Simulation summary

| Compound | Space group | Method | Result |
|---|---|---|---|
| Zr2C | P-3m1 | r2SCAN | bare intraband plasma frequency ħω_p 2.80 eV; lowest unscreened intraband plasma energy over electric-field directions 1.98 eV; lowest plasmon energy ħω_pl 16.10 eV; opaque-surface solar absorptance α_sol 50 %; luminous transmittance of a 10 nm thick film 39 %; hyperbolic spectral bandwidth Δ(ħω) 0.00 eV |
| hexagonal ZrTi2B6 | P6/mmm | r2SCAN | NN B–B separation 1.72 Å; distance between the nearest titanium and boron atoms 2.43 Å; distance between the nearest zirconium and boron atoms 2.46 Å |